Formula, Case, Theory, "Distance from the Ag atom to its nearest neighbour, P (charge +1) [Å]", Displacement of the Ag atom from the lattice site (charge +1) [Å], "Distance from the Ag atom to its nearest neighbour, P (charge 0) [Å]", Displacement of the Ag atom from the lattice site (charge 0) [Å], "Distance from the Ag atom to its nearest neighbour, P (charge -1) [Å]", Displacement of the Ag atom from the lattice site (charge -1) [Å]
zinc-blende AlP, Al-site Ag, DD-RSH-CAM, 2.52, 0.01, 2.45, 0.09, 2.45, 0.04